Calculated properties

Task: estimate the DFT-r2SCAN result for neutral antisite titanium on the scandium sublattice (TiSc) (site 3 of 5) in Sc12TiIn3 (No. 123) (cell size N_atoms = 32).
Answer: average DOS within approximately ±0.4 eV of the Fermi level 1.369 states/eV per atom

Q: What does HISS give for MgPb2S2Se (No. 164)?
A: The calculated direct band gap is 1.550 eV and the direction-averaged hole mass mh (harmonic mean) is 0.243 m_0.